Simulation summary

Task: estimate the r2SCAN+rVV10 result for C10H8FNO2S in No. 2.
Answer: average QTAIM charge of C 0.12 e, average QTAIM charge of H 0.11 e, average QTAIM charge of O -1.37 e, average QTAIM charge of N -1.25 e, average QTAIM charge of S 2.68 e and average QTAIM charge of F -0.68 e

Q: What does r²SCAN give for LiAu2Zn2 in C2/m?
A: The average QTAIM charge of Li is 0.86 e, the average QTAIM charge of Au is -0.80 e and the average QTAIM charge of Zn is 0.37 e.